* M-phase (P21/c) Hf$_{0.5}$Zr$_{0.5}$O$_{2}$ ($\bar{1}$11) film with 5 layers of metal ions and vacuum on both sides, Hf/Zr alternating plane by plane, after adsorption of 1 HCl per side per 44 Å² cell: r²SCAN+rVV10 (remark: not checked against measurements; sensitive to the arrangement of H) vacuum-level difference ΔE$_{vac}$ between the two sides (absolute value) 0.02 eV, shift in bulk-based ionization potential from the bare-slab value (averaged over both surfaces) 0.16 eV
* M-phase (P21/c) HfO$_{2}$ (010) film with 6 layers of metal ions and vacuum on both sides, surface loading of 2 NH$_{3}$ for every 26 Å² of each face: HSE06 on r²SCAN+rVV10 geometries (remark: not checked against measurements; sensitive to the arrangement of H) vacuum-level difference ΔE$_{vac}$ between the two sides (absolute value) 0.01 eV, shift in bulk-based ionization potential from the bare-slab value (averaged over both surfaces) -3.65 eV
* isolated slab with 6 metal-atom layers built from bulk ferroelectric Pca21 ZrO$_{2}$ in the (010) orientation, top and bottom surfaces each with 1 adsorbed HF per 27 Å² cell, polar direction c: r²SCAN+rVV10 (remark: not checked against measurements; sensitive to the arrangement of H) vacuum-level difference ΔE$_{vac}$ between the two sides (absolute value) 0.00 eV, shift in bulk-based ionization potential from the bare-slab value (averaged over both surfaces) 0.55 eV